According to r2SCAN+rVV10, a polar Pca2_1 Hf₀.₅Zr₀.₅O₂(001) slab between the (110) faces of two tungsten electrodes shorted together (8 cation planes thick, ordered alloy, bcc W strained to fit the film, abrupt single-domain model, polarization counted from cubic fluorite, with Sc in place of all the outermost cations and 1/2 O removed for each outermost cation at its top interface) (remark: not checked against measurements; such voltages were far off in lab checks, mostly with the wrong sign) has a built-in bias from the top-minus-bottom electron barrier difference at zero electric displacement of -0.14 V.

According to TASK on r2SCAN+rVV10 geometries, a polar Pca2_1 HfO₂(111) slab between the (0001) faces of two ruthenium electrodes shorted together (6 cation planes thick, hcp Ru strained to fit the film, abrupt single-domain model, polarization counted from cubic fluorite, with 1/2 O added and 1/2 H added for each outermost cation at its top interface) (remark: not checked against measurements; such voltages were far off in lab checks, mostly with the wrong sign) has a built-in bias from the top-minus-bottom electron barrier difference at zero electric displacement of 0.27 V.